[PBE+D3(BJ)] Mo2S3Se (P-3m1), neutral Mo interstitial, 36-atom cell: theoretical gap between filled and empty levels = 0.000 eV
[PBE0@PBE] SrCaSTe (R3m), neutral S vacancy, 28-atom cell: theoretical gap between filled and empty levels = 1.414 eV
[WC] MgCdS2 (P4/mmm), P substituting for S (next to 2 Cd and 4 Mg), 1 in 16: theoretical gap between filled and empty levels = 0.000 eV
[DFT-LDA] Ga2PAs (R3m), neutral As vacancy (site 1 of 2), 32-atom cell: theoretical gap between filled and empty levels = 0.000 eV
[r2SCAN meta-GGA] In2Ga3As4Sb (#160): theoretical gap between filled and empty levels = 0.000 eV
[GGA-PBEsol] KMnBi (#129), neutral bismuth antisite on the manganese site (Bi_Mn), 24-atom simulation cell: theoretical gap between filled and empty levels = 0.000 eV
[PW91] tellurium-I, neutral tellurium vacancy (v_Te), 27-atom simulation cell: theoretical gap between filled and empty levels = 0.000 eV
[PBE0@PBE] C4A3 (Ca4Al6O13) (#217), substitutional nitrogen impurity at the oxygen site (N_O) (3-fold site), 3.85% N doping: theoretical gap between filled and empty levels = 3.969 eV, net spin moment of the cell = 1 μB, largest spin moment on one atom = 0.279 μB